DFT results

According to DFT-PBEsol, HfTa$_{2}$WO$_{8}$ [P$\bar{1}$, No. 2] has a D(E) averaged from about 0.4 eV below to about 0.4 eV above E$_{F}$ of 0.488 states/eV per atom.
According to MS2, a 2D form of InGaSSe [P3m1, No. 156] (4 layers) has a conduction band minimum below the vacuum level of 4.62 eV.
According to DFT (LDA), a 2D form of SnSSe [P3m1, No. 156] (4 layers) (remark: doubtful) has an ionization potential of 6.39 eV.
According to DFT (r2SCAN), CoNiAg$_{2}$Cu$_{4}$ [P4/nmm, No. 129] has a D(E) averaged from about 0.4 eV below to about 0.4 eV above E$_{F}$ of 0.425 states/eV per atom, a spin polarisation in the vicinity of the Fermi level of -19.04 % and a max. atomic spin moment m$_{s}$ of 1.881 Bohr magnetons.
At the MACE-MPA-0 (machine-learned potential) level, the neutral N vacancy in wurtzite boron nitride (36-atom cell, N-rich) shows a defect formation enthalpy ΔH$_{f}$ of 6.95 eV.
According to DFT (r2SCAN), a slab model of the (100) surface of HfO$_{2}$ (hafnium oxide) (about 10 Å thick) has a conduction band minimum below the vacuum level of 2.76 eV.
According to r2SCAN+D3(BJ), a neutral Si-on-Ge antisite (site 2 of 2) in SnGeSiN$_{4}$ [Pm, No. 6] (28-atom cell, from the pure elements) (remark: doubtful: it includes the strain energy of another functional's geometry) has a defect formation enthalpy ΔH$_{f}$ of -2.59 eV.
At the DFT-PBEsol level, the (100) face of ordered Mg$_{0.5}$Zn$_{0.5}$ [Pmmn, No. 59] (6.2 Å film) shows a specific surface energy of 1.00 J/m².
At the DFT-PBE level, a 2D form of BiSbTe$_{3}$ shows a conduction band minimum below the vacuum level of 4.24 eV.
According to PET-OMat-S (machine-learned potential), ordered Cs$_{0.5}$Rb$_{0.5}$H [P4/mmm, No. 123] has an atomic volume of 30.8 Å^3/atom.
According to DFT (r2SCAN), Ba2ZrTiO6 [P4mm] (remark: doubtful) has a hole effective mass m$_{h}$* harmonically averaged over directions of 1.284 mₑ.
According to PET-OMat-S+D3(BJ) (machine-learned potential), K4SnI6 [Pbam] has a formation energy per atom of -1.48 eV atom⁻¹.